formula, symmetry, theory, result
Bi2SiO5, "Pnma, no. 62", r²SCAN, number of 2p electrons per oxygen atom in filled states 5.1; O 2p-band center vs. VBM (occupied states) -3.17 eV
Ca3Hf2NbN6, C2/m, r²SCAN, number of 5d electrons per hafnium atom in filled states 2.1; DOS-weighted average of E − E_F over occupied Hf 5d states -4.54 eV; number of 4d electrons per niobium atom in filled states 3.0; DOS-weighted average of E − E_F over occupied Nb 4d states -4.78 eV; number of 2p electrons per nitrogen atom in filled states 4.4; DOS-weighted average of E − E_F over occupied N 2p states -4.06 eV
Sn2P2O7, C2/c, r2SCAN+rVV10, number of 5s electrons per tin atom in filled states 1.6; Sn 5s-band center vs. VBM (occupied states) -4.28 eV; number of 5p electrons per tin atom in filled states 1.2; Sn 5p-band center vs. VBM (occupied states) -4.37 eV; number of 3p electrons per phosphorus atom in filled states 1.1; P 3p-band center vs. VBM (occupied states) -6.91 eV
LiNpI6, "P-31m, no. 162", r2SCAN+rVV10, number of 6d electrons per neptunium atom in filled states 2.6; number of 5f electrons per neptunium atom in filled states 4.0; Np 5f-band center vs. VBM (occupied states) -1.18 eV; number of 5p electrons per iodine atom in filled states 5.1; I 5p-band center vs. VBM (occupied states) -1.59 eV